Calculated properties

- gaseous WF6(PMe3), name: hexafluoro(trimethylphosphine)tungsten: ωB97X-D3(BJ) ∠(F–W–P)_max 144 deg